First-principles data

| compound | symmetry | case | theory | remark | electron work function [eV] |
|---|---|---|---|---|---|
| YMnSiN | P4/nmm | (100) surface, 7.2 Å film | PBEsol | - | 3.61 |
| CaHf2Ir2 | I4/mmm | (100) surface, 4.4 Å film | r2SCAN | - | 3.23 |
| MgAl2Se4 | - | Ge substituting for Al in a sheet, 1 in 8 | mBEEF | doubtful | 4.74 |
| Hf$_2$NiGeSi | - | slab cut parallel to the (010) plane, thickness ≈ 8 Å, indices referred to the ordered cell | r2SCAN | - | 4.40 |